DFT results

crystal; space group; method; ρλ product along the least favorable axis [×10⁻¹⁶ Ω m²]
Zn9Cu4Ba; I4/mcm, no. 140; r²SCAN; 16.1
Ta2NbRh; Ama2; r²SCAN; 17.0